Task: estimate the HSE06+D3 result for Ba(OH)I in P6_3mc (remark: with a line 85% as strong at 240 cm⁻¹).
Answer: position of the strongest IR peak (HSE06) 619 cm^-1

Task: estimate the HSE result for Sr2Bi2O2S3 in C2/m (remark: with a line 88% as strong at 542 cm⁻¹).
Answer: position of the strongest IR peak (HSE06) 55 cm^-1

Task: estimate the HSE result for Li2BiCo3O8 in R-3m (remark: with a line 87% as strong at 479 cm⁻¹).
Answer: position of the strongest IR peak (HSE06) 638 cm^-1

Task: estimate the HSE result for Sr2MnGe2O7 in P-42_1m (remark: with a line 80% as strong at 721 cm⁻¹).
Answer: position of the strongest IR peak (HSE06) 313 cm^-1